Calculated properties

| Compound | Space group | Case | Theory | Formation energy per atom [eV per atom] | experiment |
|---|---|---|---|---|---|
| pyrite-type SiN2 | - | - | r2SCAN | -0.6 | - |
| K4(S2)(CO3) | No. 187 | - | r2SCAN | -1.6 | - |
| BaWF8 | No. 135 | - | r2SCAN | -3.3 | - |
| GdIrO3 | No. 62 | - | r2SCAN | -2.2 | - |
| Cu2MnTiO6 | No. 10 | - | r2SCAN+U | -1.8 | - |
| MnFeSi2 | No. 4 | - | r2SCAN | -0.3 | - |
| ScMnFe | No. 63 | - | r2SCAN | -0.1 | - |
| Rh2S3 | No. 167 | - | r2SCAN | -0.6 | Rh2S3 (Pbcn): formation enthalpy = -262.8 kJ/mol, or -0.5447 eV/atom (298 K) |
| YIn4N5 | No. 36 | - | r2SCAN | -0.4 | - |
| LiAg2F6 | C2/c | - | r2SCAN | -1.7 | - |
| Si2Sb2Te | P-3m1 | no spin | r2SCAN+rVV10 | 0.0 | - |
| MoGeBi | No. 13 | - | r2SCAN+rVV10 | 0.0 | - |
| NiAl2O5 | No. 11 | - | r2SCAN+U | -2.4 | - |
| Hf5Nb3 | No. 71 | - | r2SCAN | 0.0 | - |
| LiNdCu2O4 | No. 131 | - | r2SCAN | -1.9 | - |
| CaYFe2Ge2Si2 | No. 38 | - | r2SCAN | -0.5 | - |
| Bi2CrSbS6 | P21/m | - | r2SCAN | -0.5 | - |
| GeSbBr8 | No. 166 | - | r2SCAN+rVV10 | -0.6 | - |
| KSr3RuO6 | No. 167 | - | r2SCAN | -2.4 | - |
| Y2TiN2 | No. 35 | - | r2SCAN | -1.6 | - |
| BaY2WTe6 | No. 2 | - | r2SCAN | -1.2 | - |
| ScCrF5 | No. 15 | - | r2SCAN+U | -3.6 | - |
| HoCCl6 | P21/m | - | r2SCAN+rVV10 | -1.5 | - |
| Ta3N2 | No. 157 | - | r2SCAN | -1.1 | - |